Simulation summary

Compound; Symmetry; Method; Result
tetragonal In2Ir3Mg; #123; DFT (r2SCAN); "unsigned quadrupole coupling constant (QCC) of In 18.7 MHz; highest NQR transition frequency for In 3.12 MHz"
tetragonal NH4TlCl4; #88; r2SCAN+rVV10; "unsigned quadrupole coupling constant (QCC) of Cl 40.2 MHz; highest NQR transition frequency for Cl 20.1 MHz"